Computed values

formula; space group; functional; energy of mixing from BN and BAs in the F-43m structure [meV/atom]
B4As3N; P-43m; DFT-r2SCAN; 480.0
B₄AsN₃; P4̄3m; DFT-r2SCAN; 703.2